DFT results

the gas-phase ligand exchange RuF5 + Si2H6 → RuHF4 + SiH3SiH2F
functional: r²SCAN-D4//ωB97X-D3(BJ)
remark: not checked against measurements
activation enthalpy at 298 K (from separated reactants, quartet path): -59.1 kJ/mol

gas-phase reaction MoH6 + NH3 → MoH5(NH2) + H2
functional: ωB97M-V//PBE0-D3(BJ)
remark: not checked against measurements; the reactants first form a complex; the barrier from the reactants' complex may be much higher
activation enthalpy at 298 K (one step, from separated reactants): -17.2 kJ/mol
Gibbs energy of activation at 298 K and 1 bar (one step, from separated reactants): 22 kJ/mol
Gibbs energy of activation at 500 K and 1 bar (one step, from separated reactants): 48 kJ/mol
Gibbs energy of activation at 700 K and 1 bar (one step, from separated reactants): 74 kJ/mol

the gas-phase reaction AlH2(dmap) → AlH(CH3N(CH3)CH2CH(CH2)O) + H2, dmap: 1-dimethylamino-2-propoxide
functional: r²SCAN-D4//PBE0-D3(BJ)
remark: the same calculation in ωB97M-V missed its lab check on main-group barriers
activation enthalpy at 298 K (one step): 235.1 kJ/mol

gas-phase reaction cyclo[C(CH3)(SiH3)CHCHCHCH] → cyclo[C(CH2)CHCHCHCH] + SiH4
functional: optB88-vdW//PBE0-D3(BJ)
remark: the same calculation in ωB97M-V missed its lab check on main-group barriers
activation enthalpy at 298 K (one step): 270.1 kJ/mol

vapor-phase abstraction reaction of GeH4 with hydrogen atoms producing GeH3 and H2
functional: r²SCAN-D4//ωB97X-D3(BJ)
remark: the same calculation in ωB97M-V missed its lab check on activation energies
activation enthalpy at 298 K (from separated reactants, doublet path): -13.8 kJ/mol

the gas-phase reaction Si(nPr)(OMe)3 → SiH(nPr)(OMe)2 + HCHO
functional: ωB97M(2)//PBE0-D3(BJ)
remark: not checked against measurements
activation enthalpy at 298 K (one step): 304.2 kJ/mol

the gas-phase protolysis SiH2I2 + HI → SiHI3 + H2
functional: ωB97M-V//ωB97X-D3(BJ)
remark: this method missed its lab check on activation energies
activation enthalpy at 298 K (from separated reactants, singlet path): 163.0 kJ/mol

gas-phase reaction CH3C(O)OH + cyclo[OSiH2OSiH2OSiH2] → CH3C(O)OSiH2OSiH2OSiH2OH, second reactant: a molecular model of a siloxane ring of three Si; surface modeled: silica
functional: PW6B95-D3(BJ)//ωB97X-D3(BJ)
remark: not checked against measurements
activation enthalpy at 298 K (from separated reactants, singlet path): 51.8 kJ/mol

gas-phase reaction RuCp(allyl)(CO) + NH3 → Ru(allyl)(NH2)(CO) + CpH
functional: r²SCAN-D4//PBE0-D3(BJ)
remark: not checked against measurements; the saddle lies below the separated products; the barrier from the reactants' complex may be much higher
activation enthalpy at 298 K (one step, from separated reactants): 141.7 kJ/mol

gas-phase reaction InMe2(NEt2) → InHMe2 + EtN=CHMe
functional: ωB97M-V//PBE0-D3(BJ)
remark: not checked against measurements
activation enthalpy at 298 K (one step): 121.9 kJ/mol
Gibbs energy of activation at 298 K and 1 bar (one step): 126 kJ/mol
Gibbs energy of activation at 500 K and 1 bar (one step): 127 kJ/mol
Gibbs energy of activation at 700 K and 1 bar (one step): 126 kJ/mol

gas-phase reaction IrHBr2 → IrBr + HBr
functional: ωB97M(2)//PBE0-D3(BJ)
remark: not checked against measurements; the saddle lies below the separated products
activation enthalpy at 298 K (one step): 151.0 kJ/mol

the gas-phase reaction ZnH(SiH3) → Zn + SiH4
functional: r²SCAN-D4//PBE0-D3(BJ)
remark: not checked against measurements
activation enthalpy at 298 K (one step): 248.3 kJ/mol